Calculated properties

1. Cd18SnSe17 (R3m): PBE0-1/3 (remark: doubtful) calculated maximum bandgap in the neighbourhood of the Fermi energy 1.327 eV
2. InGa2N2As (Imm2, No. 44), neutral V(As) defect, 30-atom supercell: MVS DOS within ~0.4 eV of EF 0.130 states/eV per atom
3. SiO2 (Ibam, No. 72), Cd(Si) defect (site 2 of 2), 16.7% Cd substitution: DFT-PBEsol optical constant n at 193 nm 1.664, absorption index k at 193 nm 0.214
4. FePt2Ni8(100) (C2/m, No. 12), 12.3 Å thick film: DFT-PBEsol net magnetization 0.81 Bohr magnetons per atom
5. FeIr2Pt (I-4m2, No. 119), Mn(Fe) defect, 1 out of 8: PET-OMat-S (machine-learned potential) substitution energy E_sub -0.41 eV
6. Ca2AuCuP2 (P-6m2), Mn substituting for Au, 1 in 4: DFT-PBEsol unit cell dimension a 4.089 Å, length of lattice vector c 7.828 Å, mean dopant-site bond length (CN = 3) 2.217 Å, volume change per atom -1.492 %
7. ordered YTe0.5S0.5(11-20) (P63/mmc, No. 194), 10.0 Å thick film: DFT (LDA) (remark: doubtful: it includes the strain energy of another functional's geometry) surface energy σ 1.20 J/m^2
8. TiCo2NiSi5 (P3m1), neutral Ni-on-Co antisite (next to 5 Si and 3 Ti), 36-atom cell, from the pure elements: DFT-PBEsol E_form 0.10 eV
9. CsGaBiH (P3m1, No. 156), neutral V(Ga) defect, pure-element reservoirs, 36-atom supercell: DFT-HSE06 (remark: doubtful: it includes the strain energy of another functional's geometry) E_form 1.67 eV
10. MnAl, (100) slab, thickness t ≈ 8 Å (ordered-cell indices): optB86b-vdW+SOC net magnetization 1.20 Bohr magnetons per atom
11. cubic CaSiO3 perovskite (Pm-3m), Ba substituting for Ca, 1 in 8: DFT-PBEsol substitution energy E_sub 1.79 eV
12. ordered Zr0.5Ti0.5Si(100) (Pmn21, No. 31), 5.6 Å thick film: DFT-PBEsol DOS within ~0.2 eV of EF 0.556 states/eV per atom
13. Ba2Au6AgZn (C2/m), (010) surface, 10.3 Å film: HSE12s (remark: doubtful: it includes the strain energy of another functional's geometry) surface energy σ 0.59 J/m^2
14. MoPd9Ag2 (P4/mmm, No. 123), Cu(Pd) defect (site 1 of 4), 1 out of 18: DFT-r2SCAN unit cell dimension a 3.923 Å, length of lattice vector c 11.82 Å, mean dopant-site bond length (CN = 12) 2.695 Å, volume change per atom -0.676 %
15. Ta3MoS6Se2 (Imm2, No. 44), neutral N(i) defect, pure-element reservoirs, 24-atom supercell: DFT-r2SCAN (remark: doubtful: it includes the strain energy of another functional's geometry) E_form 1.55 eV
16. ordered Zr0.5Ti0.5GeO4 (Cmm2, No. 35), B(Ge) defect (site 1 of 2), 1 out of 4: DFT-HSE06 (remark: doubtful: the moment doesn't fit the electron count, so bands are partly filled on this k-mesh) calculated maximum bandgap in the neighbourhood of the Fermi energy 3.535 eV, calculated ε(lowest unoccupied) − ε(highest occupied) 0.000 eV, total magnetic moment per cell 0.750 μB, maximum local spin moment 0.220 μB
17. Sc3Pt2Al (C2/m, No. 12): r²SCAN+SOC DOS within ~0.4 eV of EF 0.568 states/eV per atom
18. ordered Ta0.5Nb1.5C (Pmn21, No. 31), neutral V(C) defect (next to 4 Nb and 2 Ta), 24-atom supercell: mBEEF DOS within ~0.4 eV of EF 0.505 states/eV per atom
19. MnBe5Te6 (Cm): DFT-HSE06 calculated E_gap 2.10 eV
20. Co4PtNi3 (R3m, No. 160): DFT-r2SCAN net magnetization 1.23 Bohr magnetons per atom
21. Sr4Sb2N (I4/mmm, No. 139): DFT-HSE06 DOS within ~0.2 eV of EF 0.487 states/eV per atom
22. Ta8Nb(110) (I4/mmm, No. 139), 20.9 Å thick film: MACE-MPA-0 (machine-learned potential) surface energy σ 2.24 J/m^2
23. ScBi2S4Br (C2/m, No. 12), neutral V(Bi) defect, 48-atom supercell: DFT-HSE06 mean radial displacement of the defect's first coordination shell (positive outward) -0.180 Å, largest displacement magnitude among host-lattice atoms 1.282 Å
24. TiPd2Sn(100) (I4/mmm, No. 139), 8.5 Å thick film: r²SCAN+D3(BJ)-ATM work function Φ 4.48 eV